Simulation summary

According to SevenNet-l3i5 (machine-learned potential), the (0001) trigonal tellurium surface (P3121, #152) (10.0-Å-thick slab) has a surface energy per unit area of 0.20 J m⁻². At the DFT (PBEsol) level, the (001) face of hübnerite (manganese tungsten oxide) (5.0-Å-thick slab) shows a surface energy per unit area of 0.86 J m⁻². At the r2SCAN meta-GGA level, the (001) monoclinic KSbSe2 surface (P2/c, #13) (6.3-Å-thick slab) (remark: doubtful: it includes the strain energy of another functional's geometry) shows a surface energy per unit area of 0.13 J m⁻². According to PW91, the (110) CsCl-type ruthenium monosilicide surface (8.3-Å-thick slab) (remark: doubtful: it includes the strain energy of another functional's geometry) has a surface energy per unit area of 1.67 J m⁻². According to PET-MAD-S 1.6 (machine-learned potential), the (010) surface of Ta2VC3 (Immm) (4.4 Å film) has a surface energy per unit area of 1.81 J m⁻². At the AM05 level, the (001) surface of PtCuAl2 (P21) (9.6 Å film) (remark: doubtful: it includes the strain energy of another functional's geometry) shows a surface energy per unit area of 1.55 J m⁻². According to PET-OMAD-S (machine-learned potential), the (11-20) trigonal Ga3NAs2 surface (P3m1, #156) (7.4-Å-thick slab) has a surface energy per unit area of 0.28 J m⁻². At the MACE-MPA-0 (machine-learned potential) level, the (11-20) delafossite CuLaO2 surface (3.9-Å-thick slab) shows a surface energy per unit area of 0.68 J m⁻². According to r2SCAN meta-GGA, the (11-20) rhombohedral ordered Ga0.5Al0.5P surface (R3m, #160) (7.8-Å-thick slab) (remark: doubtful: it includes the strain energy of another functional's geometry) has a surface energy per unit area of 0.97 J m⁻². At the PET-OMat-S (machine-learned potential) level, the (110) cubic TiCo surface (Pm-3m, #221) (16.6-Å-thick slab) shows a surface energy per unit area of 1.71 J m⁻². At the DFT (PBE) level, the (101) tetragonal GaZr2 surface (I4/mcm, #140) (10.5-Å-thick slab) (remark: doubtful: it includes the strain energy of another functional's geometry) shows a surface energy per unit area of 1.66 J m⁻². At the PET-MAD-S 1.6 (machine-learned potential) level, the (110) orthorhombic Ga3P2As surface (Cmc21, #36) (3.8-Å-thick slab) shows a surface energy per unit area of 0.60 J m⁻². According to PET-OMat-S (machine-learned potential), the (100) surface of Pt2Si (I4/mmm) (11.8 Å film) has a surface energy per unit area of 1.45 J m⁻². At the PET-OMat-S (machine-learned potential) level, the (111) L12 trinickel silicide surface (10.0-Å-thick slab) shows a surface energy per unit area of 1.87 J m⁻². At the PET-OMat-S (machine-learned potential) level, the (110) face of cubic indium mononitride (InN) (F-43m, #216) (8.9-Å-thick slab) shows a surface energy per unit area of 1.31 J m⁻². At the PET-OMat-S (machine-learned potential) level, the (010) MnP-type palladium monosilicide surface (Pnma, #62) (3.5-Å-thick slab) shows a surface energy per unit area of 1.16 J m⁻².